Computed values

Sn<sub>5</sub>Si<sub>2</sub>C (space group P3m1), at a pressure of 8 GPa by HSE06 → N(E) within ~0.2 eV of E<sub>F</sub> 0.111 states/eV per atom
W<sub>4</sub>Nb<sub>3</sub>Mo intermetallic (space group Cm), (001) in-plane biaxial strain of +0.75% by PBEsol → N(E) within ~0.2 eV of E<sub>F</sub> 0.472 states/eV per atom, ΔE vs. the undeformed cell 2.308 meV/atom, mean biaxial stress (tension positive) 3.051 GPa
CuAl2-type NiTa<sub>2</sub>, (001) in-plane biaxial strain of -1.5% by r²SCAN → N(E) within ~0.2 eV of E<sub>F</sub> 0.899 states/eV per atom, ΔE vs. the undeformed cell 10.55 meV/atom, mean biaxial stress (tension positive) -7.344 GPa
ZrTiGe<sub>2</sub>Si<sub>2</sub> (space group F222) by r²SCAN → N(E) within ~0.2 eV of E<sub>F</sub> 0.341 states/eV per atom, unscreened plasma energy averaged over polarisation directions 5.275 eV, orientationally averaged ρλ figure of merit 13.18 10⁻¹⁶ Ω m²
CdSnSe<sub>2</sub> (cadmium tin selenide) (space group P4/mmm), with the lattice vectors of CdPbSe<sub>2</sub> by rVV10 → N(E) within ~0.2 eV of E<sub>F</sub> 0.205 states/eV per atom, average v<sub>F</sub> 6.710 10⁵ m/s
HfRe intermetallic (space group Pm-3m) by HSE06 → N(E) within ~0.2 eV of E<sub>F</sub> 0.644 states/eV per atom, average v<sub>F</sub> 7.491 10⁵ m/s
Ag<sub>9</sub>Li intermetallic (space group P4/mmm), with the lattice vectors of Ag<sub>9</sub>Cu by HSE06 (remark: doubtful) → N(E) within ~0.2 eV of E<sub>F</sub> 0.247 states/eV per atom
LaAu<sub>2</sub>ZnSi (lanthanum gold zinc silicide) (space group I-4m2) by r²SCAN → N(E) within ~0.2 eV of E<sub>F</sub> 0.385 states/eV per atom, unscreened plasma energy averaged over polarisation directions 4.772 eV, ab-plane unscreened plasma frequency 5.123 eV, ω<sub>p</sub> ∥ c 3.978 eV, orientationally averaged ρλ figure of merit 15.58 10⁻¹⁶ Ω m², resistivity–mean free path product in the basal plane 13.22 10⁻¹⁶ Ω m²